{"formula": "CaMg2Ni9", "sg": "#166", "case": "neutral Mg vacancy, μ_Mg at the Mg-rich limit", "xc": "DFT (r2SCAN)", "remark": "ends as Ni on Mg's site, 4.4 Å from a vacancy of Ni", "change in net magnetisation [Bohr magnetons]": 1.4}
{"formula": "Sc5TiN6", "sg": "#12", "case": "neutral Ti vacancy, μ_Ti at the Ti-rich limit", "xc": "DFT (r2SCAN)", "remark": "ends as Sc on Ti's site beside a vacancy of Sc", "change in net magnetisation [Bohr magnetons]": 0.0}
{"formula": "wurtz-stannite copper zinc silicon sulfide", "case": "neutral Zn vacancy, μ_Zn at the Zn-rich limit", "xc": "DFT (r2SCAN)", "remark": "ends as Cu on Zn's site beside a vacancy of Cu", "change in net magnetisation [Bohr magnetons]": 0.0}
{"formula": "auricupride (Cu3Au)", "case": "neutral Au vacancy, μ_Au at the Au-rich limit", "xc": "DFT (r2SCAN)", "remark": "ends as Cu on Au's site, 4.6 Å from a vacancy of Cu", "change in net magnetisation [Bohr magnetons]": 0.0}